With r²SCAN+U, we obtain for the (001) facet of orthorhombic perovskite sodium uranate(V) (terminated by 2 O, with O beneath) an E_surf of 1.09 J/m2.